r2SCAN+U run on Cs2NaCrF6 [R-3m] finished: rate of change of the band gap with pressure = 47.7 meV/GPa, calculated band gap volume deformation potential = -1.88 eV, calculated change in the smallest direct energy gap per unit volumetric strain = -1.91 eV, d ln M/d ln V = 0.02, inverse volume compressibility = 39.5 GPa
r2SCAN run on BaAu2F8 [I422] finished: rate of change of the band gap with pressure = -22.4 meV/GPa, calculated band gap volume deformation potential = 0.58 eV, calculated change in the smallest direct energy gap per unit volumetric strain = 0.38 eV, inverse volume compressibility = 25.7 GPa